Calculated properties

PBEsol (partly with r²SCAN force constants) + T-matrix and Boltzmann transport run on 3C-SiC, substitutional Li impurity at the Si site, q = -1, 2 unpaired spins, without phonon-carrier scattering (remark: the same calculation in r2SCAN missed its lab check on dopants that give free carriers; the defect's scattering is probably a little low; leaves out scattering by the defect's spin or reorientation; may not be converged in the phonon mesh; rough, as its electronic state depends on the k-points; sensitive to a small gap between the defect's levels) finished: 300 K lattice thermal conductivity at a defect density of 1E17 cm-3 = 482 W/m·K, κ_lat(300 K) at a defect concentration of 1×10¹⁸ cm⁻³ = 472 W/m·K, phonon thermal conductivity at room temperature and a defect density of 1 × 10¹⁹ cm⁻³ = 402 W/m·K, lattice thermal conductivity at room temperature for a defect concentration of 1 × 10²⁰ cm⁻³ = 218 W/m·K, kL (300 K, defect conc. 1e21 cm⁻³) = 83.5 W/m·K